First-principles data

We ran HSE06 hybrid DFT on Hf2TiMoO8 (space group C2/m) and found that its max. atomic spin moment m_s is 1.685 μ_B.